Computed values

Calculations on AlIrRhZn (space group F-43m, #216) (under biaxial strain of -2.4% in the (110) plane) with GGA-PBEsol yield a lowest optical phonon frequency at Γ (imaginary shown as negative) of 174.3 cm-1.

With r²SCAN+D3(BJ)-ATM, we obtain for LiCuHfBr6 (space group R3) (+1.5% shear strain between [1-100] and [0001]) a strain energy of 0.097 meV/atom and a stress in shear of 0.076 GPa.

With SevenNet-0 (machine-learned potential), we obtain for ordered InP0.5As0.5 (space group P3m1, #156) (under biaxial strain of -1.2% in the (0001) plane) a lowest optical phonon frequency at Γ (imaginary shown as negative) of 35.74 cm-1.

With GGA-PBEsol, we obtain for CGa2Re2Y (space group P4/mmm, #123) an atomic volume of 15 Å³/atom.

With GGA-PBEsol, we obtain for AlSiP (space group P3m1) an atomic volume of 20 Å³/atom.

With r²SCAN, we obtain for Br6ScSnTl (space group P312, #149) a ⟨ε∞⟩ of 4.139 and a directionally averaged long-wavelength refractive index of 2.034.

With AM05, we obtain for AgSn2Te3 (space group Immm, #71) (+3% uniaxial deformation along [010], cell otherwise fixed) a density of states N(E) averaged over approximately EF ± 0.2 eV of 0.417 states/eV per atom.

Calculations on Bi2Ni (space group C2/m, #12) with r²SCAN (remark: without LO-TO splitting) yield a highest phonon wavenumber at q = 0 (without LO–TO splitting) of 211 cm-1.